Computed values

1. Co3RhFe4 (P4/mmm, #123), at a pressure of 9 GPa: DFT-PBE magnetic moment per atom 2.2 μB/atom
2. Al2CuPt (P4mm, #99): WC (remark: doubtful: it includes the strain energy of another functional's geometry) ΔHf -0.6 eV/atom
3. NbW3Ta2C6 (Cm, #8): DFT-PBEsol mean density of states in a window of roughly ±0.4 eV centred on EF 0.498 states/eV per atom
4. AlIn3P3Sb (Amm2, #38): DFT (LDA) atomic volume 26 Å^3/atom
5. Sr2ZrPbO6 (P4/mmm): DFT-PBEsol calculated bandgap 1.6 eV
6. LiPd (R-3m): DFT (r2SCAN) (remark: doubtful: it includes the strain energy of another functional's geometry) total energy with respect to the P-6m2 structure 2.19 meV per atom
7. ordered Ga0.2Al0.8P (Imm2, #44), at a pressure of 1.5 GPa: DFT-PBE atomic volume 21 Å^3/atom
8. NbNaNCl (P-6m2, #187): DFT (r2SCAN) calculated bandgap 0.0 eV
9. SbGaNP (Pm, #6), -0.75% uniaxial deformation along [001]: r2SCAN+D4 mean density of states in a window of roughly ±0.2 eV centred on EF 0.094 states/eV per atom
10. AlGa3P2As2 (P-4m2, #115): DFT-PBEsol lattice parameter a 3.934 angstrom, lattice parameter c 11.09 angstrom, mass per unit volume 4.334 g/cc, mean nearest-neighbour distance 2.399 angstrom
11. ordered Ta0.75Nb0.25C (C2/c, #15): MACE-MPA-0 (machine-learned potential) bulk modulus B0 372 GPa
12. SbNbC2, two-dimensional structure: HSE06@PBE calculated minimum direct energy gap 2.290 eV
13. ordered Ge1.5Si1.5N4 (Cc, #9), (001)-plane biaxial strain: +1.5%, cell clamped out of plane: DFT-PBE mean nearest-neighbour distance 1.781 angstrom, shortest Si nearest-neighbour distance 1.743 angstrom, distance from silicon to the furthest atom in its first coordination sphere 1.789 angstrom
14. ordered Al0.5Ga1.5O3 (R3, #146): DFT (r2SCAN) hole conductivity effective mass (directional harmonic mean) 1.460 m0
15. GdOBr (P4/nmm, #129), (001)-plane biaxial strain: -3%, cell clamped out of plane: TPSS magnetic moment per atom 2.3 μB/atom
16. ordered Ta0.5Nb0.5N (P-6m2, #187): rSCAN (remark: doubtful: it includes the strain energy of another functional's geometry) ΔHf -1.4 eV/atom
17. Ru4Sc7Eu4 (Fm-3m, #225): PBE+U maximum spin magnetic moment on a single atom 6.720 μ_B
18. Cu2AgIr (P2/m, #10): DFT-PBE Ir-site bond length averaged over the 12 nearest neighbours 2.718 angstrom
19. Nb2TiHfSi4 (Pm, #6): DFT-PBEsol mean density of states in a window of roughly ±0.2 eV centred on EF 0.483 states/eV per atom
20. Au10HfCa (P6/mmm, #191): DFT (LDA) (remark: doubtful: it includes the strain energy of another functional's geometry) ΔHf -0.2 eV/atom
21. ordered Si0.5Ge0.5 (P-6m2, #187), -0.5% biaxial strain parallel to (10-10): MACE-MPA-0 (machine-learned potential) atomic volume 22 Å^3/atom
22. β-quartz SiO2: AM05 (remark: doubtful) hole conductivity effective mass (directional harmonic mean) 2.961 m0
23. Pb3BiCs2 (R-3m, #166): DFT-PBEsol (remark: doubtful) mean density of states in a window of roughly ±0.2 eV centred on EF 0.528 states/eV per atom
24. MoRe6Co (P-6m2): DFT-PBEsol lattice parameter a 5.448 angstrom, lattice parameter c 4.401 angstrom, mass per unit volume 18.67 g/cc, mean nearest-neighbour distance 2.678 angstrom, shortest Mo nearest-neighbour distance 2.723 angstrom, distance from molybdenum to the furthest atom in its first coordination sphere 2.724 angstrom